Task: estimate the rev-vdW-DF2 result for adsorbed CCF2 on Rh(100).
Answer: smallest bond length between C of the adsorbate and Rh of the surface 2.10 angstrom, d(C–C) in the adsorbate 1.43 angstrom and intramolecular C–F bond length of the adsorbed species 1.35 angstrom

Task: estimate the rev-vdW-DF2 result for CO adsorbed on Si-terminated RhSi(011) (MnP type, axes b < a < c) carrying 2.5 preadsorbed Cl per nm² (1.58 nm² cell).
Answer: smallest bond length between C of the adsorbate and Rh of the surface 2.00 angstrom and intramolecular C–O bond length of the adsorbed species 1.17 angstrom